crystal & case & theory & remark & overall barrier height including desorption, max(Ej − Ei) over all states i and later states j [eV] \\
\hline
α-cristobalite SiO2(101) with a single-silanol density of 4.9 nm⁻² & reaction O-SiH3* + O → O-SiH2* + OH (hydrogen abstraction by a radical; following O-H* + SiH3(NiPr2) → O-SiH3* + HNiPr2; the grafted Si is bonded to one O of the surface), in-plane supercell area of 1.63 nm² & RPBE//r2SCAN+rVV10 & not checked against measurements; no saddle was found & 0.25 \\